DFT results

Q: What does SevenNet-0 (machine-learned potential) give for C2 Hf1 N3 Zr4 (space group I4/mmm, no. 139)?
A: The elastic constant C44 is 98.69 GPa, the polycrystalline Poisson's ratio ν (Hill average) is 0.286, the speed of sound (longitudinal, polycrystalline) is 7.060 km/s, the S-wave velocity of the polycrystalline material is 3.864 km/s and the ΘD (elastic) is 552.5 K.

Q: What does MACE-MPA-0 (machine-learned potential) give for MoN (space group P63/mmc) (-1% biaxial strain in the (0001) plane)?
A: The strain-induced change in total energy is 5.201 meV per atom and the average in-plane stress (tensile positive) is -8.625 GPa.

Task: estimate the MACE-MPA-0 (machine-learned potential) result for ordered CaTe₀.₅Se₀.₅ (space group P4mm, no. 99) (P4mm order with 33% unlike pairs).
Answer: formation energy per atom -1.8 eV atom⁻¹

Task: estimate the DFT-PBEsol result for bridgmanite (magnesium metasilicate).
Answer: energy relative to the P21/c phase 131.7 meV per atom

Q: What does DFT-PBEsol give for VTa2NbO8 (space group Cmmm) (-2% biaxial strain in the (010) plane)?
A: The d_max from Ta to its first coordination shell is 2.059 Å and the relative change in the (010) interplanar spacing is 0.941 %.

Task: estimate the DFT (r2SCAN) result for Mg1 Sc1 (space group R3̄m, no. 166).
Answer: DOS within ~0.4 eV of EF 0.922 states/eV per atom

Task: estimate the DFT-PBEsol result for Al3 N4 Y1 (space group R3̄m, no. 166) (remark: without LO-TO splitting).
Answer: top zone-centre optical mode 742 1/cm

Q: What does r2SCAN+D3(BJ) give for NbBr4 (space group C2/m) (+4.5% biaxial strain in the (100) plane, other dimensions held)?
A: The average nearest-neighbor distance is 2.544 Å, the minimum first-shell distance around Br is 2.465 Å and the d_max from Br to its first coordination shell is 2.743 Å.

Task: estimate the SevenNet-0 (machine-learned potential) result for MgZnSiO4 (space group Imma) (+2.4% uniaxial strain along [001]).
Answer: volume 10 Å^3/atom

Task: estimate the SCAN result for Sn2C3Si3 (space group Cm) (+0.75% uniaxial strain along [001]).
Answer: DOS within ~0.2 eV of EF 0.111 states/eV per atom

Q: What does DFT-PBE give for Cr2 F8 In1 Li1 (space group I422, no. 97) (spins alternating (101) planes)?
A: The magnetization M is 0.0 μB per atom.

Q: What does DFT (LDA) give for ordered Ga₀.₆Al₀.₄N (space group I4̄m2, no. 119)?
A: The electron band mass is 0.24 m_0.